| formula | space group | case | functional | result |
|---|---|---|---|---|
| ZnSiN2 | P3m1 | -1.6% uniaxial strain along [1-100] | DFT (PBEsol) | lowest optical phonon at the zone centre (negative if imaginary) 159.9 cm⁻¹ |
| LaSc | P4/mmm | - | PET-OMat-S (machine-learned potential) | lowest optical phonon at the zone centre (negative if imaginary) 150.2 cm⁻¹ |
| SrMgH₄ | Cmc2₁, orthorhombic | at 6 GPa | DFT (PBE) | lowest optical phonon at the zone centre (negative if imaginary) 88.76 cm⁻¹; mean electronic relative permittivity 4.413 |
| GeS | - | sheet, +1.5% uniaxial strain along a shortest lattice vector | DFT (PBE) | lowest optical phonon at the zone centre (negative if imaginary) 85.44 cm⁻¹ |
| InGaS3 | P63/mmc | - | PET-OMAD-S (machine-learned potential) | lowest optical phonon at the zone centre (negative if imaginary) -142.0 cm⁻¹ |
| YGa2N3 | P-3m1 | on the lattice of YSc2N3 | DFT (PBE) | lowest optical phonon at the zone centre (negative if imaginary) -252.2 cm⁻¹ |
| NbTiN₂ | P-6m2, hexagonal | - | PET-OMAD-S (machine-learned potential) | lowest optical phonon at the zone centre (negative if imaginary) 198.5 cm⁻¹ |
| InGa₂AlSb₄ | R3m, rhombohedral | - | DFT (PBEsol) | lowest optical phonon at the zone centre (negative if imaginary) 30.08 cm⁻¹ |
| Zr₂Rh | I4/mcm, tetragonal | -1.5% biaxial strain in the (001) plane | r2SCAN meta-GGA | lowest optical phonon at the zone centre (negative if imaginary) 96.03 cm⁻¹ |
| BeZnSeTe | P3m1, trigonal | - | PBE+D3(BJ) | lowest optical phonon at the zone centre (negative if imaginary) 57.85 cm⁻¹ |
| Ag₂PbAsI | P3m1, trigonal | -1.5% biaxial strain in the (0001) plane | DFT (PBEsol) | lowest optical phonon at the zone centre (negative if imaginary) 35.33 cm⁻¹ |
| Mg3SeTe2 | P3m1 | - | MACE-MPA-0 (machine-learned potential) | lowest optical phonon at the zone centre (negative if imaginary) 32.01 cm⁻¹ |
| GaVO₄ | Pmc2₁, orthorhombic | - | PET-MAD-S 1.6 (machine-learned potential) | lowest optical phonon at the zone centre (negative if imaginary) -289.2 cm⁻¹ |
| ScPb₂TaO₆ | Pmm2, orthorhombic | - | MACE-MPA-0 (machine-learned potential) | lowest optical phonon at the zone centre (negative if imaginary) -75.49 cm⁻¹ |
| ordered Mg₀.₅Zn₀.₅O | P-3m1, trigonal | +2.4% uniaxial strain along [11-20], other dimensions held | PET-MAD-S 1.6 (machine-learned potential) | lowest optical phonon at the zone centre (negative if imaginary) 79.49 cm⁻¹ |
| SnSi5C6 | P3m1 | - | MACE-MPA-0 (machine-learned potential) | lowest optical phonon at the zone centre (negative if imaginary) 84.36 cm⁻¹ |